Simulation summary

r²SCAN+rVV10 gives a loss peak (mostly the scissor of CH2 bonded to two C) in the infrared difference spectrum (after less before, reacting groups only, field normal to the surface, 20 cm-1 line width) of the step O-H* + O-Ru(EtCp)* → (O)2Ru* + EtCpH (earlier: Ru(EtCp)(dmpd) binds at O-H and loses dmpd as Hdmpd; dmpd = 2,4-dimethylpentadienyl) on amorphous SiO2 with 4.1 OH per nm² (1.5 nm² cell) (remark: not checked against measurements; one small patch, and a learned potential made the glass; the product may have lower forms) a loss of infrared intensity per cell, expressed as that of a single line of equal height of 2.1 km/mol.
r²SCAN+rVV10 predicts that a loss peak (mostly the symmetric N-H stretch of NH2 bonded to two Ru) in the infrared difference spectrum (after less before, reacting groups only, field normal to the surface, 20 cm-1 line width) of the step NH2* → NH* + H* (earlier: NH2 is adsorbed alone) on uncovered (0001) face of ruthenium (1.0 nm² supercell) (remark: not checked against measurements; the product may have lower forms) has a loss of infrared intensity per cell, expressed as that of a single line of equal height of 1.8 km/mol.